We ran r2SCAN+rVV10 on a C atom (in C8H10O2Ru; bonded to O and Ru, and to 3 Mo of the surface; one of 2 alike) of the adsorbed product of the step Ru(dmbd)(CO)3 → Ru(dmbd)(CO)2* + CO* (dmbd = 2,3-dimethylbutadiene) on bare Mo(110) slab (coverage 0.89 per nm²) (remark: the product may have lower forms) and found that its bond length C-O is 1.34 Å, its bond length C-Ru is 2.03 Å, its shortest bond length C-Mo (to the surface) is 2.17 Å, its longest bond length C-Mo (to the surface) is 2.31 Å and its height above the adsorbate-free surface's top heavy atom is 1.4 Å.
We ran RPBE at r2SCAN's lattice on the carbon-silicon pair (C_O–Si_Hf) in m-hafnium oxide (charge +3, at a 3-fold site of O, C1 symmetry) and found that its bond length C-O (the shortest at the defect) is 1.336 Å and its mean distance from Si to 2 O neighbours (for the defect's Si) is 1.751 Å.
When the carbon-gallium pair (C_Si–Ga_Si) in α-quartz silica (charge 0, C1 symmetry) is calculated with PBEsol at r2SCAN's lattice, the bond length C-O (the shortest at the defect) is 1.243 Å.